Simulation summary

gaseous BBr3(py) (name: tribromo(pyridine)boron) was studied in G0W0@ωB97X-D3(BJ)//ωB97X-D3(BJ) (remark: not checked against measurements), where its ionisation energy of occupied level 24, counted from the highest, degenerate levels grouped equals 31.2 eV.